Calculated properties

We ran RPBE ΔSCF on r2SCAN+rVV10 geometries on a surface W atom (bonded to 10 W, and to C of the adsorbate; 0.1 Å above the adsorbate-free surface's top heavy atom; one of 2 alike) beside intact adsorbed 3-hexyne on clean W(110) surface (adsorbate coverage of 0.88 per nm²) (remark: its lab check passed, but had no case like this) and found that its W 4f7/2 binding energy (referenced to the Fermi level, calibrated to one measured line) is 31.34 eV and its W 4f7/2 binding energy shift relative to the substrate peak is -0.05 eV.